Simulation summary

Within HSE06, ordered CdSe0.5S0.5 in P3m1, #156 is found to have a heat of formation of -0.76 eV/atom.
YSc5N6 in C2/m was studied in r²SCAN, where its heat of formation equals -2.10 eV/atom.
As measured, Ca3O8P2 (β, R3c) has a formation enthalpy of -4120.8 kJ/mol (single crystal, 298 K). Within r²SCAN, Ca3O8P2 in R-3m, #166 (nonmagnetic calculation) is found to have a heat of formation of -3.12 eV/atom.
Within r²SCAN+D4, AsO4P in Pnma, #62 is found to have a heat of formation of -1.91 eV/atom.
Within r²SCAN, the Fe-Co-Ga compound Fe3CoGa in Cm, #8 is found to have a heat of formation of -0.12 eV/atom.
Within r²SCANh, Ag7Cd16Ga8KS32 in Cm, #8 (nonmagnetic calculation) is found to have a heat of formation of -0.78 eV/atom.
Within r²SCAN, the lanthanum ruthenium germanide LaRuGe3 in I4mm, #107 is found to have a heat of formation of -0.66 eV/atom.
Within r²SCAN, the titanium tin oxide Ti2SnO6 in P-31m, #162 is found to have a heat of formation of -2.81 eV/atom.
Within r²SCAN, the hafnium zirconium oxide Hf3ZrO in Cm, #8 is found to have a heat of formation of -1.14 eV/atom.
Within r²SCAN, the holmium iron antimonide Ho6FeSb2 in P-62m, #189 is found to have a heat of formation of -0.64 eV/atom.
Within r²SCAN, VW23Rh48 in Pm is found to have a heat of formation of -0.27 eV/atom.
Ag40S32Sb7Sc in Cm, #8 was studied in r²SCANh, where its heat of formation equals -0.25 eV/atom.
the Ta-Nb-Pt compound Ta4Nb3Pt in P4/mmm, #123 was studied in r²SCAN, where its heat of formation equals -0.25 eV/atom.
tetragonal Mn3Ge in I4/mmm was studied in r²SCAN, where its heat of formation equals -0.16 eV/atom.
the cesium praseodymium mercury selenide CsPrHgSe3 in Cmcm, #63 was studied in HSE06+D3, where its heat of formation equals -1.45 eV/atom.
the Nb-W-Mo compound Nb4W2Mo3 in P-3m1, #164 was studied in r²SCAN, where its heat of formation equals -0.09 eV/atom.
Within r²SCAN, Ba24HfO72Pt3Ti20 in P3m1, #156 is found to have a heat of formation of -3.21 eV/atom.
Within rev-vdW-DF2, SbAsTe3 in Cmc21 is found to have a heat of formation of -0.03 eV/atom.
As2Bi4S3 in P-3m1, #164 was studied in HSE06+D3, where its heat of formation equals -0.19 eV/atom.
the Yb-Mg-Au compound YbMgAu in Pnma, #62 was studied in r²SCAN, where its heat of formation equals -0.73 eV/atom.
Within r²SCAN, MnPd2Cd in I4/mmm is found to have a heat of formation of -0.47 eV/atom.
Within PBEsol, Pt2Ga3 in P-3m1 is found to have a heat of formation of -0.61 eV/atom.
the Ta-Nb-Mo compound Ta4Nb3Mo2 in P-1, #2 was studied in r²SCAN, where its heat of formation equals -0.07 eV/atom.
O28PbSc8Si7 in Cm, #8 (nonmagnetic calculation) was studied in r²SCAN0, where its heat of formation equals -3.33 eV/atom.
the potassium samarium telluride KSmTe2 in R-3m, #166 was studied in r²SCAN+rVV10, where its heat of formation equals -1.67 eV/atom.
the In-Sn-Bi compound In2SnBi in P4mm, #99 was studied in r²SCAN+rVV10, where its heat of formation equals 0.10 eV/atom.
the Sr-Ca-Sn compound SrCaSn in Pnma, #62 was studied in HSE06+D3, where its heat of formation equals -0.83 eV/atom.
Th3CoSi2 in Pnma was studied in r²SCAN, where its heat of formation equals -0.61 eV/atom.
Ag8Al8O32SnZn15 in I-4, #82 was studied in r²SCANh, where its heat of formation equals -1.82 eV/atom.
CaLa2S4 in I-42d was studied in r²SCAN, where its heat of formation equals -2.49 eV/atom.
the scandium rhodium boride ScRh3B in Pm-3m, #221 was studied in r²SCAN+rVV10, where its heat of formation equals -0.79 eV/atom.
the Ag-In compound Ag4In in Pnma, #62 was studied in r²SCAN, where its heat of formation equals -0.04 eV/atom.